Simulation summary

Formula, Symmetry, System, Functional, Result
Al2FeB2, "P4/mbm, no. 127", "neutral boron self-interstitial, 40 atoms/cell", HSE06, density of electronic states g(E) within roughly 0.4 eV on either side of the Fermi level 0.133 states/eV per atom; spin polarisation near the Fermi level -5.11 %; net magnetic moment of the simulation cell (spin only) 6.953 μB; highest spin magnetic moment among all atomic sites 1.501 μB
ordered Ta0.5Nb0.5C, "P2/m, no. 10", "neutral carbon vacancy (site 3 of 4), 24 atoms/cell", PBEsol, density of electronic states g(E) within roughly 0.4 eV on either side of the Fermi level 0.346 states/eV per atom